## perovskite SrZrO₃ with 2 K on the Sr site and 1 O vacancy in 8 formula units, unstressed, most stable arrangement identified, Pm space group, pseudo-cubic notation with a ≤ b ≤ c
LDA results
remark: not checked against measurements; includes local shifts around the defects
mean Zr polar displacement ⟨ua⟩: 0.017 Å
mean polar off-centring of zirconium along the b axis: 0.000 Å
c component of the average Zr polar displacement: 0.009 Å